intact O₂ molecule in the interstitial space of amorphous In–Ga–Zn oxide (In/Ga/Zn = 3/1/1) | DD-PBE0 (remark: a learned potential made the glass; not checked against measurements, and a related check on crystals missed) | site-to-site standard deviation of the effective correlation energy U at void-adjacent sites: 0.38 eV